compound; system; theory; remark; Em into a neighbouring V_Hf [eV]
Ir on Hf's site in amorphous Hf41Si11N48; mean over sites; r²SCAN; "not checked against measurements; a learned potential made the glass; some hops don't start from their lowest state; sites were chosen for an easy hop of the host's atom"; 1.02
substitutional rhodium on an hafnium site in a-Hf41Si11N48; mean across local environments, one per site; r²SCAN; "not checked against measurements; a learned potential made the glass; some hops don't start from their lowest state; sites were chosen for an easy hop of the host's atom"; 0.87
Mo on Hf's site in amorphous Hf41Si11N48; mean over sites; r²SCAN; "not checked against measurements; a learned potential made the glass; the electronic state varies in some hops; sites were chosen for an easy hop of the host's atom"; 1.47